First-principles data

With PBE, we obtain for Al1 As2 Ga2 In1 Sb2 (Cm) a density of 4.951 g/cm³, a mean distance to the nearest neighbour of 2.566 Å, a lattice constant a of 14.29 Å, a lattice constant b of 4.314 Å, a lattice constant c of 7.451 Å and a β of the conventional cell of 99.88 °.
With PBEsol, we obtain for Cd1 Pb3 Se5 Sn2 Te1 (Cmmm) a mean distance from Se to its 6 nearest neighbours of 3.019 Å.
With PBEsol, we obtain for Al4 Cu1 Mg1 O8 (F-43m) (remark: doubtful: the average over energy may be far from the value at the Fermi level itself, and can even change the other way) a density of states within about 0.4 eV of the Fermi level of 0.239 states/eV per atom.
With vdW-DF2, we obtain for Mn2 S1 Se1(11-20) surface (P3m1) (4.0 Å thick layer) (remark: not the ground state) a largest spin moment on one atom of 4.693 μB.
Calculations on the (100) surface of InGaSb2 (Pmn21) (6.7 Å film) with PET-OMat-S (machine-learned potential) yield a surface energy of 0.35 J/m2.
Calculations on a Nb-for-Ti substitution (Nb_Ti) in geikielite (magnesium titanate) (R-3) (doped with 25% niobium) with r2SCAN yield a net spin moment of the cell of 0.999 μB and a largest spin moment on one atom of 0.410 μB.
Calculations on a Sb-for-Ge substitution (Sb_Ge) in a sheet of germanium diselenide (sublattice concentration 1/12) with PBE yield a calculated gap between filled and empty levels of 0.000 eV.
With PET-OMat-S+D3(BJ) (machine-learned potential), we obtain for Zr2Se3S3 (Pm) a volume of 21.8 Å³/atom.
With PBE, we obtain for Ni1 Sn1 Ti2(100) surface (Ama2) (9.1 Å thick layer) a mean distance to the nearest neighbour of 2.562 Å, a distance between the film's outermost nuclei of 7.679 Å and a shortest distance between two atoms of 2.446 Å.
Calculations on Al1 B1 N2 (Cm) with HSE06@PBE yield a calculated band gap of 4.27 eV.
Calculations on Mg2 N2 Sr1(11-20) surface (P-3m1) (3.6 Å thick layer) with PBEsol (remark: doubtful: it includes the strain energy of another functional's geometry) yield a surface energy of 1.42 J/m2.
With PBE+D3(BJ), we obtain for a P-for-S substitution (P_S) (next to 3 V) in S4 V1 W1 (P-6m2) (doped with 25% phosphorus) a lattice constant a of 3.104 Å, a lattice constant c of 11.87 Å, a mean distance from the doped site to its 3 nearest neighbours of 2.433 Å and a change in volume per atom of -2.698 %.
Calculations on a neutral S-on-Mo antisite in a sheet of MoS2 (36-atom cell) with HSE06 yield an electron affinity of 4.95 eV.
With PBE, we obtain for a (10-10) surface slab of N2 Nb1 Ta1 (thickness t ≈ 10 Å) a density of states within about 0.2 eV of the Fermi level of 0.407 states/eV per atom.
With PBEsol, we obtain for a neutral Br self-interstitial (Br_i) in B1 rubidium bromide (32 atoms/cell) a largest shift of a host atom of 0.340 Å.
Calculations on Ni1 Ru1 Si2 Zr1(100) surface (I-4m2) (3.8 Å thick layer) with r2SCAN+rVV10 (remark: doubtful) yield a density of states within about 0.2 eV of the Fermi level of 0.387 states/eV per atom.